First-principles data

Crystal	Symmetry	Case	Theory	Remark	Result
monoclinic Cl4 Li1 Tl1	C2/m, #12	$\mathrm{V_{Cl}}^{0}$ center (next to 2 Li and 1 Tl), cell size N$_{atoms}$ = 36	r2SCAN+D3(BJ)	-	mean outward displacement of first-shell atoms from the defect site 0.254 angstrom; maximum displacement of a host atom from its unrelaxed position 0.395 angstrom
NbW4Mo2	Fmm2	(010) surface, 8.9 Å film	HSE06	doubtful: it includes the strain energy of another functional's geometry	specific surface energy 3.46 J/m²
4Hb-TaSe2	P63/mmc	Sc substituting for Ta (site 1 of 2), 1 in 16	r2SCAN+D3(BJ)	doubtful: the cells may differ in a second way, such as a distortion that only some of them made, so their differences needn't come from the stated change	mean density of states in a window of roughly ±0.4 eV centred on E$_{F}$ 0.473 states/eV per atom
Nb3C2	R-3c	neutral H interstitial, 40-atom cell, C-rich	r2SCAN-L	doubtful: it includes the strain energy of another functional's geometry	formation energy -0.24 eV